DFT results

amorphous SiO2 with 4.1 OH per nm², band of the C-C stretch of CH3 bonded to C (mixed with the N-C stretch of CH3 bonded to N; N-C stretch of CH2 bonded to C and N; the higher in wavenumber of 2 such; one mode per cell) at the reacting site after the step O-H* + (O)2Hf(NEtMe)2* → (O)3Hf(NEtMe)* + HNEtMe (earlier: Hf(NEtMe)4 binds at O-H and loses NEtMe as HNEtMe, then the grafted group loses NEtMe as HNEtMe to another O-H), 1.5 nm² cell / rev-vdW-DF2 (remark: such values missed their lab check in r2SCAN+rVV10; one small patch, and a learned potential made the glass; the product may have lower forms) / ω_harm: 987 1/cm
tungsten oxide (WO3) (#14), Be atom occupying a W lattice site (Be_W) / r2SCAN (remark: this charge state isn't settled) / Be local moment for q = +1 (PAW sphere): 0.00 Bohr magnetons
the gas-phase protolysis Sn(CH3)3I + HI → Sn(CH3)2I2 + CH4 / transition-state theory with Eckart tunneling on ωB97M-V//ωB97X-D3(BJ) (remark: this method missed its lab check on rates) / log10 P_rxn (per collision, T = 100 °C, high-pressure limit): -16.3 / log10 P_rxn (per collision, T = 200 °C, high-pressure limit): -13.8 / log10 P_rxn (per collision, T = 300 °C, high-pressure limit): -12.2 / log10 P_rxn (per collision, T = 400 °C, high-pressure limit): -11.0
amorphous In-Ga mixed oxide with a molar In-to-Ga ratio of 2:1, O atom (bonded to 2 In and 1 Ga; 3.89 Å from the defect) at an O vacancy (charge 0; the missing O was bonded to 1 In and 2 Ga; nearest metals Ga at 1.7 Å, Ga at 2.0 Å, In at 2.4 Å, In at 2.9 Å and Ga at 3.7 Å) / HSE06 on r2SCAN geometries (remark: such values missed their lab check; a learned potential made the glass; it may ionize in a larger cell) / ¹⁷O QCC (C_Q): 5.78 MHz
PtAl2 intermetallic (#225) / r2SCAN / a-axis lattice constant: 5.906 angstrom [measured: a = 5.92 Å (cF12)]
uncovered (0001) face of cobalt, Cl atom (bonded to W, and to 2 Co of the surface; one of 3 alike) of intact adsorbed WCl5, coverage 1.19 per nm² / RPBE ΔSCF on r2SCAN+rVV10 geometries (remark: not checked against measurements) / Cl 2p3/2 binding energy shift relative to Cl bonded to H in gas-phase HCl (work function of the adsorbate-free surface added): -3.55 eV
h-BN, pair made of a C atom occupying a B lattice site and a N vacancy (C_B–V_N), at the measured lattice, charge +1, spin 1/2, about C2v symmetry, nucleus: B with 3 N at 1.42 to 1.48 Å, 2.42 Å from the atom with the most spin, mean of 2 alike / HSE06 / e²qQ/h for ¹¹B: 3.62 MHz / EFG asymmetry (Vxx − Vyy)/Vzz: 0.39 / Voronoi atomic spin population ρ: 0.025 electrons / site-projected net spin of s character (PAW sphere): 0.006 electrons / atomic p spin population ρp (PAW sphere): 0.019 electrons
CuCl(110), reaction Cu(C2H5)* → Cu vacancy + Cu(C2H5)(g) at a top Cu atom (originally bonded to 3 Cl), 1.60 nm² cell / RPBE//r2SCAN+rVV10 (remark: not checked against measurements; the whole slab distorted, so it may not be the real surface) / energy change on desorption of the etch product: 1.09 eV
a Si dangling bond (backed by two Si and one O) with added O near the interface of SiO2 on Si0.75Ge0.25(001) strained to Si, 0.8 Å into the Si0.75Ge0.25 from interface 2 / HSE06 (remark: one site in one model; shallow levels aren't counted; a lower structure may be missing; the passivant also bonds to other atoms) / q(EF = E_VBM), Si0.75Ge0.25: 0.00 e / q (EF at Si0.75Ge0.25 CBM): -1 e
hexagonal GaN, pair made of a B atom occupying a Ga lattice site and a Mn atom occupying a Ga lattice site (B_Ga–Mn_Ga), charge -1, spin 5/2, about C1 symmetry, nucleus: Ga with 4 N at 1.91 to 1.96 Å, 3.17 Å from the atom with the most spin, mean of 2 alike / PBEsol on HSE06 geometries / ⁶⁹Ga nuclear quadrupole coupling eQV_zz/h: -10.2 MHz / Voronoi atomic spin population ρ: 0.011 electrons
V_Si(H)_4 complex in the near-interface region of Si3N4 on Si(001), 3.8 Å into the Si from interface 1 / HISS (remark: one site in one model; one charge is only metastable; the same calculation in HSE06 missed its lab check) / defect level (+2/0) above EV of silicon: -0.09 eV / defect level (+1/0) above EV of silicon: -0.25 eV
amorphous InGaZnO_x (In/Ga/Zn molar ratio 3/2/1), O atom (bonded to 1 In, 1 Ga and 2 Zn at 1.84 to 2.21 Å), defect-free, quenched sample 3 / r2SCAN with semicore states (remark: such values missed their lab check; a learned potential made the glass) / ¹⁷O QCC (C_Q): 1.89 MHz
polar orthorhombic (Pca21) Hf0.5Zr0.5O2 with Be on 3.12% of the cation sites and compensating vacancies on 1.56% of the O sites, clamped to the polar phase's (001) plane at -2% biaxial strain, in its own lowest orientation, one quasi-random Zr16Hf15BeO63 cell / r2SCAN+rVV10 / mean Bader charge on Be atoms: 1.76 e / mean Bader charge on Hf atoms: 2.73 e / mean Bader charge on Zr atoms: 2.69 e / mean Bader charge on O atoms: -1.36 e
amorphous In-Zn oxide (In:Zn = 1:3), 13 O atoms (those within 4 Å of the defect) at an O vacancy holding one H (charge +1; as H on metal; the missing O was bonded to 1 In and 3 Zn; nearest metals Zn at 1.8 Å, Zn at 2.0 Å, In at 2.4 Å, Zn at 2.5 Å and Zn at 3.0 Å) / r2SCAN (remark: not checked against measurements; a learned potential made the glass; without the cell's charged background, about 0.2 eV higher per unit of positive charge) / average initial-state O 1s BE shift vs. the same atoms in the defect-free cell: 0.17 eV
diffusion of subsurface O toward the stepped Rh(211) surface, the most weakly bound atom of an adsorbed layer of 5.6 O atoms/nm² (4 per cell), with the others left on the surface, from its most stable site 2.15 to 4.3 Å deep to that up to 2.15 Å deep / rev-vdW-DF2 + harmonic transition-state theory (remark: not checked against measurements) / log₁₀(k/s⁻¹) at 200 °C: 1.2 / log₁₀(k/s⁻¹) at 300 °C: 3.3 / log₁₀(k/s⁻¹) at 400 °C: 4.8
the reaction Pt(CH3)2(CO)2(g) + HCOOH(g) → Pt(s) + CO2(g) + 2 CO(g) + 2 CH4(g) / RPBE//rev-vdW-DF2 (remark: this method missed its lab check, putting depositions too far uphill) / ΔEel for the reaction: -0.81 eV / reaction free energy at 200 °C with each gas at 1 bar: -2.67 eV / reaction free energy at 300 °C with each gas at 1 bar: -3.03 eV / reaction free energy at 400 °C with each gas at 1 bar: -3.37 eV
amorphous In-Zn mixed oxide with a molar In-to-Zn ratio of 2:1, O atom (of a hydroxyl; neighbours Zn at 2.05 Å (which has 5 O), In at 2.20 Å (6 O); H at 0.969 Å; 0.97 Å from the defect) at interstitial H (charge +1; as a hydroxyl; nearest metals Zn at 2.4 Å, In at 2.6 Å, In at 2.8 Å, In at 2.8 Å and In at 3.4 Å) / r2SCAN (remark: such values missed their lab check; a learned potential made the glass; includes a lasting rearrangement of the glass) / ¹⁷O QCC (C_Q): -6.67 MHz / electric-field-gradient (EFG) asymmetry η: 0.68
a rearranged form of bare β-Si3N4(0001), after adsorbing 9.3 Cl per nm², 1.50 nm² cell / r2SCAN+rVV10 (remark: a rebuilt layer, which a real surface needn't reach; from a provisional projection) / mean Cl-Si ICOHP for added Cl bonded to 1 Si: -7.87 eV / mean ICOBI per Cl–Si bond, added Cl with 1 Si neighbors: 0.89
NH2/H co-terminated Si(100)-(2×1), one of each per dimer, NH2 aligned on one side of the row, recoil ejection of H from the surface, kick along the outward normal to the H atom, which has 1 H-Si bond to the surface and lies 0.89 Å below the highest atom, 1.18 nm² cell at 0 K, one trajectory after a recoil of 3.684 eV / r2SCAN molecular dynamics / ΔPE at 2.14 fs: 1.05 eV / ΔPE at 4.89 fs: 2.37 eV / ΔPE at 8.94 fs: 3.04 eV / ΔPE at 14.64 fs: 3.32 eV
bare Mo(110), band of the umbrella of CH3 bonded to two Mo and Pt (mixed with the umbrella of CH3 bonded to Pt; 2 modes per cell) at the reacting site after the step Pt(MeCp)Me3 → Pt(MeCp)Me2* + Me*, 1.1 nm² cell / rev-vdW-DF2 (remark: such values missed their lab check in r2SCAN+rVV10; other bonds also changed, which the equation doesn't show; the product may have lower forms) / intensity-weighted ⟨ν̃_harm⟩: 1146 1/cm
a free-standing (101) film of 6 cation layers cut from tetragonal (P42/nmc) Hf0.5Zr0.5O2, indexed on a 3.6 × 3.6 × 5.2 Å cell, Hf and Zr in alternate planes, bare, doped with 1 Ta for Hf and 1 N for O per 45 Å² cell, dopants in the outermost cation layer / one-shot HSE06 on r2SCAN+rVV10 orbitals and geometries (remark: the same calculation in r2SCAN+rVV10 missed its lab check; the doped film is only metastable; the doped film is only metastable with the dopants in the middle) / energy of segregation from the centre of the film (negative if favourable): -0.503 eV per Ta
bimolecular gas-phase exchange WH2F4 + SiH4 → WH3F3 + SiH3F / ωB97M-V//ωB97X-D3(BJ) (remark: not checked against measurements; a structure keeps a stray imaginary mode) / enthalpy barrier at 298 K with respect to the free reactants on the singlet potential energy surface: 12.0 kJ mol⁻¹
calcium fluoride (CaF2) (#225), pair made of a Na atom occupying a Ca lattice site and a H interstitial defect (Na_Ca–H_i), in its lowest form at each charge / HSE06 (remark: not checked against measurements) / (+/0) level relative to the valence band maximum: 0.78 eV / pressure coefficient of the energy separation from the VBM up to the (+1/0) level: -17 meV/GPa / pressure coefficient of the energy separation from the (+1/0) level up to the CBM: 93 meV/GPa
amorphous In-Ga-Zn oxide (In:Ga:Zn = 1:3:2), O atom (neighbours Ga at 1.83 Å (which has 4 O), Zn at 1.97 Å (4 O), In at 2.08 Å (4 O)), defect-free, quenched sample 7, 1 eV broadening, energy scale calibrated to ZnO's measured peak / LAK with a full core hole on r2SCAN geometries (remark: such values missed their lab check; a learned potential made the glass) / O K-edge XANES onset energy at σ = 0.25 Mb: 532.08 eV / centre of gravity of the oxygen K-edge X-ray absorption spectrum over 528–548 eV: 538.32 eV / position of the 1st of 3 absorption peaks at the O K edge: 533.5 eV / O K-edge NEXAFS peak energy (2nd peak out of 3): 536.6 eV / energy of the 3rd of 3 peaks in the O K-edge XAS spectrum: 545.3 eV
amorphous HfO2 between Ti3AlC(001) electrodes, O atom (bonded to 4 Hf at 2.09 to 2.49 Å; 3.9 Å from the defect's centre; 4.2 Å into the amorphous HfO2 from the electrode's outer plane) at interstitial O (1.2 Å outside the electrode's outer plane) in a stack / LAK ΔSCF on r2SCAN geometries (remark: atoms' shifts narrowly missed their lab check; one small model of the interface; includes a wider rearrangement of the stack; the stack's own moments are left out; the shift's zero is unsure by a few tenths of an eV) / ΔEB(O 1s) relative to the mean EB 3 to 5.5 Å from the metal in amorphous HfO2 without the defect: 0.16 eV
clean monoclinic ZrO2(-111) slab, surface Zr atom (bonded to 6 O, and to N of the adsorbate; 0.8 Å below the adsorbate-free surface's top heavy atom; one of 2 alike) beside intact adsorbed Zr(NMe2)4, coverage 0.75 per nm² / PBEsol ΔSCF on r2SCAN+rVV10 geometries (remark: its lab check passed, but had no case like this; its calibration, in a metal, may not carry over; at best metastable, as a reacted form is lower; less sure for a transition metal in a compound) / EB(Zr 3d5/2) (adsorbate-free surface E_vac = 0, calibrated to one experimental line): 186.15 eV
amorphous Ga-Zn mixed oxide with a molar Ga-to-Zn ratio of 1:2, Zn atom (with a share of the trapped electrons; neighbours O at 1.93, 2.03 and 2.07 Å; nearest metal Zn at 2.40 Å; 1.83 Å from the defect) at an O vacancy (charge 0; the missing O was bonded to 1 Ga and 3 Zn; nearest metals Zn at 1.7 Å, Zn at 1.8 Å, Zn at 1.9 Å, Ga at 3.0 Å and Zn at 3.2 Å) / LAK ΔSCF on r2SCAN geometries (remark: not checked against measurements; a learned potential made the glass; includes a lasting rearrangement of the glass) / core-electron binding energy shift ΔCEBE of Zn 2p from the Zn mean in the defect-free film: -0.18 eV
antipolar orthorhombic (Pbca) ZrO2 with V on 12.5% of the cation sites and N on 6.25% of the anion sites, stress-free, one quasi-random Zr28V4O60N4 cell / r2SCAN (remark: not checked against measurements; the polar phase is strongly distorted; a more distorted form of the stress-free polar phase is lower) / total energy relative to the ferroelectric orthorhombic phase (Pca21): 40.1 meV per formula unit
reaction Ta((CH3)3CN)(N(CH3)2)3(NH)* → Ta((CH3)3CN)(N(CH3)2)2(NH)* + N(CH3)2* on N-terminated ε-TaN(10-11) / optB88-vdW//rev-vdW-DF2 (remark: this method puts whole depositions too far uphill) / ΔE of reaction with adsorbates at infinite separation: -1.45 eV
monoclinic HfO2 (#14), pair made of a Zr atom occupying a Hf lattice site and a Cu interstitial defect (Zr_Hf–Cu_i), charge +2, spin 1/2, about C1 symmetry, nucleus: O with 1 Cu at 1.90 Å and 3 Hf at 2.14 to 2.20 Å, 1.9 Å from the atom with the most spin, the lower in isotropic coupling's size of 2 such / HSE06 / atomic p spin population ρp (PAW sphere): 0.077 electrons
intermediate of ClO⁻-mediated oxidation of the Si–Ge bond of SiH(GeH3)2–GeH3, a cluster model of SiGe, in water, 3 further explicit waters, etchant at 1 mol/L, multistep oxidation; at this point: adduct / ωB97M-V/SMD//B3LYP-D4 / Wiberg index of the scissile Si–Ge bond to the leaving group: 0.92 / intrinsic atomic orbital partial charge on the central silicon atom: 0.40 e / net atomic charge of the leaving Ge from IAO population analysis: 0.19 e / bond order (Wiberg) of the new Si–O linkage: 0.31
theta-Al2O3, pair made of a Hf atom occupying an Al lattice site and a H interstitial defect (Hf_Al–H_i), in its lowest form at each charge / r2SCAN (remark: the pair may not be bound; not checked against measurements) / (2+/0) level relative to the valence band maximum: 2.53 eV / pressure coefficient of the energy separation from the VBM up to the (+2/0) level: -2 meV/GPa / pressure coefficient of the energy separation from the (+2/0) level up to the CBM: 47 meV/GPa